At the r2SCAN meta-GGA level, neutral Li in an interstitial position (Liᵢ) in cotunnite-type manganese(II) fluoride (24-atom simulation cell) (remark: not the ground state) shows a total spin magnetic moment of the cell of 39.03 Bohr magnetons and a largest single-site spin moment (m_max) of 4.497 Bohr magnetons.
According to r2SCAN meta-GGA, Mg2ScTi3S8 (R-3m) has a unit-cell parameter a of 7.229 Å and a unit-cell edge length c of 18.47 Å.
According to OFR2, monoclinic Pd₃AsSe (#12) (remark: doubtful: it includes the strain energy of another functional's geometry) has a formation energy of -0.26 eV per atom.
At the r2SCAN meta-GGA level, monoclinic La₆PSb₅(010) surface (#12) (13.5 Å thick film) shows a vacuum work function of 3.71 eV.
At the DFT (PBEsol) level, trigonal Ru₂CoAg(11-20) surface (#156) (6.7 Å thick film) shows a net magnetic moment μ of 0.42 μB per atom.
At the HSE06 hybrid DFT level, Ti substituting for Ga in AgCd2GaS4 (Pmn21) (1 in 4) shows a unit-cell parameter a of 8.200 Å, a b-axis length of 6.990 Å, a unit-cell edge length c of 6.656 Å, a mean distance between the dopant and its 4 nearest neighbours of 2.359 Å and a ΔV_atom/V_atom of 0.729 %.
At the DFT (PBEsol) level, Nb substituting for Hf (site 1 of 3) in Hf3VN4 (R-3m) (5.56% Nb) shows an electronic density of states near the Fermi level (within about 0.4 eV) of 0.451 states/eV per atom.
At the DFT (PBEsol) level, a Cd dopant on a Sn site (Cd_Sn) in A15 Ta₃Sn (1/8 substitution) shows an electronic density of states near the Fermi level (within about 0.4 eV) of 1.044 states/eV per atom.